Simulation summary

Ge3Te4 (R-3m), temperature: 300 by HSE06+D3 (remark: without scattering by electrons; metallic, and in good metals electrons carry most of the heat; the lattice part leaves out scattering by electrons, so may be too high) => lattice thermal conductivity along the most conductive direction at 300 K from the Boltzmann transport equation with HSE06 3.29 W/(m K), isotopically pure mean κL at 300 K (HSE06, BTE) 2.69 W/(m K), HSE06 lattice thermal conductivity in the a direction at 300 K from the phonon BTE 3.29 W/(m K), BTE-calculated LTC along the b axis at 300 K using HSE06 3.29 W/(m K), HSE06 lattice thermal conductivity κ_lat in the c direction at 300 K from the phonon Boltzmann equation 1.37 W/(m K)
PrY3S6 (P21/m), temperature: 300 by DFT-HSE06 => lattice thermal conductivity along the most conductive direction at 300 K from the Boltzmann transport equation with HSE06 4.56 W/(m K), isotopically pure mean κL at 300 K (HSE06, BTE) 3.43 W/(m K), HSE06-BTE ratio of four-phonon to total scattering for heat-conducting modes at T = 300 K 4.0 %, phonon mean free path at 50% cumulative lattice thermal conductivity at 300 K (BTE, HSE06) 33.9 nm, HSE06 lattice thermal conductivity in the a direction at 300 K from the phonon BTE 2.43 W/(m K), BTE-calculated LTC along the b axis at 300 K using HSE06 4.56 W/(m K)
InGeSe (R-3m), temperature: 300, grain: 20 by HSE06+D3 => lattice thermal conductivity along the most conductive direction at 300 K from the Boltzmann transport equation with HSE06 16.68 W/(m K), isotopically pure mean κL at 300 K (HSE06, BTE) 12.62 W/(m K), HSE06-BTE ratio of four-phonon to total scattering for heat-conducting modes at T = 300 K 13.5 %, phonon mean free path at 50% cumulative lattice thermal conductivity at 300 K (BTE, HSE06) 87.7 nm, HSE06 lattice thermal conductivity in the a direction at 300 K from the phonon BTE 16.68 W/(m K), BTE-calculated LTC along the b axis at 300 K using HSE06 16.68 W/(m K)
iridium dinitride (P21/c) by DFT-HSE06 => lattice thermal conductivity along the most conductive direction at 300 K from the Boltzmann transport equation with HSE06 199.49 W/(m K)
CuZn2AlSe4 (I-42m) by DFT-HSE06 => lattice thermal conductivity along the most conductive direction at 300 K from the Boltzmann transport equation with HSE06 8.13 W/(m K)
CaFe3Si4O12 (P21), temperature: 300 by DFT-HSE06 (remark: without scattering by spins) => lattice thermal conductivity along the most conductive direction at 300 K from the Boltzmann transport equation with HSE06 5.61 W/(m K), isotopically pure mean κL at 300 K (HSE06, BTE) 3.87 W/(m K), HSE06 lattice thermal conductivity in the a direction at 300 K from the phonon BTE 3.00 W/(m K), BTE-calculated LTC along the b axis at 300 K using HSE06 2.98 W/(m K), HSE06 lattice thermal conductivity κ_lat in the c direction at 300 K from the phonon Boltzmann equation 5.34 W/(m K)
SrZr(BO3)2 (R-3), temperature: 300 by DFT-HSE06 => lattice thermal conductivity along the most conductive direction at 300 K from the Boltzmann transport equation with HSE06 5.31 W/(m K), isotopically pure mean κL at 300 K (HSE06, BTE) 4.78 W/(m K), HSE06-BTE ratio of four-phonon to total scattering for heat-conducting modes at T = 300 K 7.8 %, phonon mean free path at 50% cumulative lattice thermal conductivity at 300 K (BTE, HSE06) 20.1 nm, HSE06 lattice thermal conductivity in the a direction at 300 K from the phonon BTE 5.31 W/(m K), BTE-calculated LTC along the b axis at 300 K using HSE06 5.31 W/(m K)
LiGe2N3 (Cmc21), temperature: 300 by DFT-HSE06 => lattice thermal conductivity along the most conductive direction at 300 K from the Boltzmann transport equation with HSE06 56.73 W/(m K), isotopically pure mean κL at 300 K (HSE06, BTE) 53.75 W/(m K), HSE06-BTE ratio of four-phonon to total scattering for heat-conducting modes at T = 300 K 2.5 %, phonon mean free path at 50% cumulative lattice thermal conductivity at 300 K (BTE, HSE06) 170.2 nm, HSE06 lattice thermal conductivity in the a direction at 300 K from the phonon BTE 37.63 W/(m K), BTE-calculated LTC along the b axis at 300 K using HSE06 50.07 W/(m K)
BaNi2(AsO4)2 (R-3), temperature: 300 by DFT-HSE06 (remark: without scattering by spins) => lattice thermal conductivity along the most conductive direction at 300 K from the Boltzmann transport equation with HSE06 2.77 W/(m K), isotopically pure mean κL at 300 K (HSE06, BTE) 2.26 W/(m K), HSE06 lattice thermal conductivity in the a direction at 300 K from the phonon BTE 2.77 W/(m K), BTE-calculated LTC along the b axis at 300 K using HSE06 2.77 W/(m K), HSE06 lattice thermal conductivity κ_lat in the c direction at 300 K from the phonon Boltzmann equation 1.21 W/(m K)
ScAlN2 (Pmc21) by DFT-HSE06 => lattice thermal conductivity along the most conductive direction at 300 K from the Boltzmann transport equation with HSE06 61.50 W/(m K)
ZnGaAlO4 (Imma) by DFT-HSE06 => lattice thermal conductivity along the most conductive direction at 300 K from the Boltzmann transport equation with HSE06 24.40 W/(m K)
MgZn4Te5 (I-4), temperature: 300 by DFT-HSE06 => lattice thermal conductivity along the most conductive direction at 300 K from the Boltzmann transport equation with HSE06 14.28 W/(m K), isotopically pure mean κL at 300 K (HSE06, BTE) 14.50 W/(m K), HSE06-BTE ratio of four-phonon to total scattering for heat-conducting modes at T = 300 K 19.4 %, phonon mean free path at 50% cumulative lattice thermal conductivity at 300 K (BTE, HSE06) 520.6 nm, HSE06 lattice thermal conductivity in the a direction at 300 K from the phonon BTE 14.01 W/(m K), BTE-calculated LTC along the b axis at 300 K using HSE06 14.01 W/(m K)
Cu2GaBS4 (I-4), temperature: 300 by DFT-HSE06 => lattice thermal conductivity along the most conductive direction at 300 K from the Boltzmann transport equation with HSE06 6.15 W/(m K), isotopically pure mean κL at 300 K (HSE06, BTE) 6.01 W/(m K), HSE06-BTE ratio of four-phonon to total scattering for heat-conducting modes at T = 300 K 10.2 %, phonon mean free path at 50% cumulative lattice thermal conductivity at 300 K (BTE, HSE06) 126.8 nm, HSE06 lattice thermal conductivity in the a direction at 300 K from the phonon BTE 5.83 W/(m K), BTE-calculated LTC along the b axis at 300 K using HSE06 5.83 W/(m K)